First-principles data

the reaction CH3CNC* + O* → CH2CNC* + OH* on the Ru(0001) surface was studied in rev-vdW-DF2 (remark: this method missed its lab check), where its activation barrier from reactants adsorbed at infinite separation equals 1.38 eV.

the reaction H2O* + Cl* → HCl* + OH* on the Mo(111) surface was studied in r²SCAN+rVV10//rev-vdW-DF2 (remark: the same calculation in rev-vdW-DF2 missed its lab check; freeing the products takes more than this barrier; a lower minimum lies just before the saddle; only an estimate, as no saddle converged; a reactant or product has no intact minimum), where its activation barrier from reactants adsorbed at infinite separation equals 1.64 eV.